First-principles data

r²SCAN+SOC run on ordered ScCuGe0.5Si0.5Sb in P-4m2, #115 finished: density of states within about 0.2 eV of the Fermi energy = 0.441 states/eV per atom
LAK run on Cd3N2 in R-3c, #167 finished: density of states within about 0.2 eV of the Fermi energy = 0.109 states/eV per atom
BLYP run on BiIn4 in C2/m, #12 finished: density of states within about 0.2 eV of the Fermi energy = 0.472 states/eV per atom
HSE12s run on WMn2Ge in P4/mmm finished: density of states within about 0.2 eV of the Fermi energy = 0.156 states/eV per atom, Fermi-surface average of vF = 5.879 10⁵ m/s
SOGGA run on Hf3Zr2In3 in Immm, on the lattice of Hf3Ti2In3 finished: density of states within about 0.2 eV of the Fermi energy = 0.781 states/eV per atom
DFT (PBEsol) run on Cd2Ge3 in C2/m, #12 finished: density of states within about 0.2 eV of the Fermi energy = 0.437 states/eV per atom
vdW-DF-C09 run on CaScIrPt in Amm2 (remark: doubtful) finished: density of states within about 0.2 eV of the Fermi energy = 0.399 states/eV per atom, Fermi-surface average of vF = 5.051 10⁵ m/s
rMS-RPBEl run on cubic perovskite O3SrTa finished: density of states within about 0.2 eV of the Fermi energy = 0.232 states/eV per atom
HLE17 run on In2S2Te in R3m, #160, under uniaxial strain of -2.25% in the [0001] direction finished: density of states within about 0.2 eV of the Fermi energy = 0.226 states/eV per atom
r²SCAN-L run on AgIr2PtW4 in Pmm2, #25, +1% (001) biaxial strain finished: density of states within about 0.2 eV of the Fermi energy = 0.528 states/eV per atom
OFR2 run on ordered Cs0.5Na0.5CdSb in P-3m1, #164, uniaxial [1-100] strain of +3%, laterally clamped finished: density of states within about 0.2 eV of the Fermi energy = 0.103 states/eV per atom
WC run on Al2Nb3 in P4/mbm, #127, P = 10 GPa finished: density of states within about 0.2 eV of the Fermi energy = 0.388 states/eV per atom
DFT (PBEsol) run on Al3BN2P2 in P3m1, #156 finished: density of states within about 0.2 eV of the Fermi energy = 0.150 states/eV per atom
r²SCAN+rVV10 run on Co2Si2Ti in I4/mmm, #139 finished: density of states within about 0.2 eV of the Fermi energy = 0.488 states/eV per atom
r2SCAN meta-GGA run on Ga3Ti2Zn in Cmmm, #65, uniaxial [100] strain of -1.5%, laterally clamped finished: density of states within about 0.2 eV of the Fermi energy = 0.397 states/eV per atom, E_strain = 2.423 meV/atom, axial stress under uniaxial loading (tensile positive) = -3.437 GPa
PBEsol+SOC run on Co3Cr in Pmmm, #47 finished: density of states within about 0.2 eV of the Fermi energy = 1.339 states/eV per atom, max. atomic spin moment ms = 1.167 Bohr magnetons, magnitude of the largest atomic orbital magnetic moment = 0.054 Bohr magnetons
DFT (PBEsol) run on CrIrTiZn in F-43m, #216, under uniaxial strain of -3% in the [001] direction finished: density of states within about 0.2 eV of the Fermi energy = 0.275 states/eV per atom, Fermi-surface average of vF = 2.183 10⁵ m/s, spin polarisation of the electronic states near the Fermi level = -66.12 %, max. atomic spin moment ms = 2.792 Bohr magnetons, magnetocrystalline anisotropy energy E_MCA (positive favors an easy axis) = -0.133 meV/atom, MAE density (easy axis if positive) = -1.557 MJ/m³
DFT-LDA run on CrTiV2 in Fm-3m, #225 finished: density of states within about 0.2 eV of the Fermi energy = 1.721 states/eV per atom, Fermi-surface average of vF = 3.461 10⁵ m/s
HSE06 hybrid DFT run on Ti2CoMg in F-43m (remark: doubtful) finished: density of states within about 0.2 eV of the Fermi energy = 0.327 states/eV per atom, spin polarisation of the electronic states near the Fermi level = 35.87 %, max. atomic spin moment ms = 1.802 Bohr magnetons
DFT (PBEsol) run on Al2Ni3PdTa2 in P3m1, #156 (remark: doubtful: the average over energy may be far from the value at the Fermi level itself, and can even change the other way) finished: density of states within about 0.2 eV of the Fermi energy = 0.545 states/eV per atom
DFT (PBEsol) run on GaTi2Zn in P4/mmm, #123, +2.4% (001) biaxial strain finished: density of states within about 0.2 eV of the Fermi energy = 0.878 states/eV per atom, Fermi-surface average of vF = 2.405 10⁵ m/s, E_strain = 5.096 meV/atom, average in-plane stress (tensile positive) = 2.451 GPa
r2SCAN meta-GGA run on Sn2Ta in P6_422, #181 finished: density of states within about 0.2 eV of the Fermi energy = 0.478 states/eV per atom, Hill-averaged shear modulus GH = 76.34 GPa, VRH Young's modulus = 191.0 GPa, structural energy difference relative to the Fddd form = 123.1 meV/atom, ν_VRH = 0.251, longitudinal wave velocity of the polycrystalline aggregate = 4.513 km/s
DFT-LDA run on HfInN4Ti2 in P2/m, #10, [001]–[010] shear strain: +2.25% finished: density of states within about 0.2 eV of the Fermi energy = 0.485 states/eV per atom
HSE06 hybrid DFT run on PdCu in R-3m finished: density of states within about 0.2 eV of the Fermi energy = 0.289 states/eV per atom, Fermi-surface average of vF = 10.26 10⁵ m/s
SCAN run on Al2Co in I4/mmm, #139, using the RuAl2 cell parameters finished: density of states within about 0.2 eV of the Fermi energy = 0.153 states/eV per atom, Fermi-surface average of vF = 6.798 10⁵ m/s, spin polarisation of the electronic states near the Fermi level = 85.46 %, max. atomic spin moment ms = 1.125 Bohr magnetons
r²SCAN+rVV10 run on NbPt2SSe5 in P3m1, #156 finished: density of states within about 0.2 eV of the Fermi energy = 0.277 states/eV per atom
r2SCAN meta-GGA run on MoRh8Ta in Cmmm, #65, -2% (001) biaxial strain finished: density of states within about 0.2 eV of the Fermi energy = 1.016 states/eV per atom, E_strain = 14.52 meV/atom, average in-plane stress (tensile positive) = -8.369 GPa
DFT-LDA run on Cd2FePt3 in P4/mmm, #123, using the FePt3Zn2 cell parameters finished: density of states within about 0.2 eV of the Fermi energy = 0.754 states/eV per atom, spin polarisation of the electronic states near the Fermi level = -62.01 %, max. atomic spin moment ms = 2.847 Bohr magnetons
r2SCAN meta-GGA run on Hf2Pb in I4/mcm, #140 (remark: doubtful) finished: density of states within about 0.2 eV of the Fermi energy = 0.328 states/eV per atom
HSE06+D3(BJ) run on As4Te3 in R-3m, #166, under biaxial strain of +2.4% in the (0001) plane, other dimensions fixed finished: density of states within about 0.2 eV of the Fermi energy = 0.057 states/eV per atom
vdW-DF-cx run on La2AuHgSi2 in P-6m2 finished: density of states within about 0.2 eV of the Fermi energy = 0.786 states/eV per atom
DFT (PBEsol) run on Ti2MoN3 in Immm, at 6 GPa finished: density of states within about 0.2 eV of the Fermi energy = 0.439 states/eV per atom